Computed values

Formula  Symmetry  Theory  Result
BaNi2Sn2  I4/mmm  r2SCAN  density ρ 6.98 g/cm³; formation energy ΔE<sub>cp</sub> relative to the most competing phases 65 meV/atom; atomization energy per atom 3.95 eV per atom; D(E<sub>F</sub>) 0.67 per eV per atom
Cu<sub>3</sub>Mn<sub>2</sub>O<sub>4</sub>F<sub>2</sub>  P-1, #2  r2SCAN+rVV10  density ρ 5.47 g/cm³; atomization energy per atom 4.52 eV per atom